| formula | symmetry | method | result |
|---|---|---|---|
| CsBiO2 | P21/c, no. 14 | r²SCAN+rVV10 | heat of formation -1.5 eV/atom |
| CsTlSn2Te6 | P1, no. 1 | the RPA on the volume (on PBEsol's orbitals) | V_RPA 39.46 Å³/atom |